At the DFT-HSE06 level, an O vacancy (charge +1; the missing O was bonded to 2 In, 1 Ga and 1 Zn; nearest metals Ga at 1.7 Å, Zn at 2.0 Å, In at 2.5 Å, In at 2.9 Å and Ga at 3.2 Å) in low-density non-crystalline InGaZnO4 (mass density 5.53 g/cm³) (remark: not checked against measurements; a learned potential made the glass) shows an energy relative to the average of the two neighboring charge states (positive if this form is never stable) of 0.79 eV.
According to r²SCAN on r²SCAN+rVV10 geometries, an N atom (bonded to 3 C; one of 2 alike) of intact adsorbed 1,3-dimethylimidazol-2-ylidene on non-crystalline SiO2 carrying 4.1 OH per nm² of surface (θ = 0.69 nm⁻²) (remark: one small patch, and a learned potential made the glass; the surface is metastable, as it has a lower form; at best metastable, as a reacted form is lower) has a Bader atomic charge q(N) in the electronic ground state of -1.32 e, a Bader charge of N with the core hole (hole charge included) of -1.21 e and an increase in the adsorbate's Bader electron population with the core hole (an overestimate of the charge transfer) of 0.14.